Calculated properties

According to r2SCAN+rVV10, a C atom (in C6H19GaN3; bonded to 3 H and N; C-N 1.48 Å; one of 2 alike) of reacted Ga(NMe2)3 (turned into C6H19GaN3 (with H from the slab, on O)) on α-cristobalite SiO2(101) with 4.9 single silanols per nm² (coverage 0.61 per nm²) (remark: other products may be lower) has a bond length C-H of 1.09 Å and a height above the adsorbate-free surface's top heavy atom of 1.3 Å.